Calculated properties

Task: estimate the PBEsol result for Co₃PdNi₄ (space group Pm, No. 6).
Answer: lattice constant a 4.311 Å, length of lattice vector b 2.513 Å and unit cell dimension c 8.140 Å

Q: What does r2SCAN give for a Hg-on-Ga substitution (Hg_{Ga}) (next to 3 As and 1 P) in Ga₃Al₃PAs₅ (space group Pmm2, No. 25) (1 in 6)?
A: The lattice constant a is 3.964 Å, the length of lattice vector b is 12.07 Å, the unit cell dimension c is 5.711 Å, the mean dopant-site bond length (CN = 4) is 2.597 Å and the change in average atomic volume is 1.710 %.

Task: estimate the r2SCAN result for a Bi-on-Te substitution (Bi_{Te}) in Ag₃VTe₄ (space group P4̄3m, No. 215) (6.25% Bi).
Answer: lattice constant a 6.410 Å, mean dopant-site bond length (CN = 4) 2.764 Å and change in average atomic volume 0.059 %

Q: What does r2SCAN give for a Ni-on-Hg substitution (Ni_{Hg}) in stannite Cu₂HgGeS₄ (1 in 4)?
A: The lattice constant a is 5.438 Å, the unit cell dimension c is 10.47 Å, the mean dopant-site bond length (CN = 4) is 2.291 Å and the change in average atomic volume is -2.705 %.

Q: What does PBEsol give for Pu₂Pt₂In (space group P4/mbm, No. 127) (remark: not the ground state)?
A: The lattice constant a is 7.553 Å and the unit cell dimension c is 3.775 Å.

Q: What does PBEsol give for a Se-on-Te substitution (Se_{Te}) in AgTeF₆ (space group P3̄1c, No. 163) (1 in 4)?
A: The lattice constant a is 5.656 Å, the unit cell dimension c is 10.35 Å, the mean dopant-site bond length (CN = 6) is 1.888 Å and the change in average atomic volume is -3.744 %.

Task: estimate the HSE06 result for a Sb-on-Si substitution (Sb_{Si}) in CaZrSi₂O₇ (space group C2, No. 5) (1 in 6).
Answer: lattice constant a 6.953 Å, length of lattice vector b 8.760 Å, unit cell dimension c 4.760 Å, mean dopant-site bond length (CN = 4) 1.959 Å and change in average atomic volume 3.422 %

Q: What does HSE06 give for Cd₅ZnTe₆ (space group P31m, No. 157)?
A: The lattice constant a is 7.941 Å, the unit cell dimension c is 7.520 Å, the theoretical density is 5.633 g/cc, the mean nearest-neighbour (NN) spacing is 2.768 Å and the minimum interatomic distance is 2.679 Å.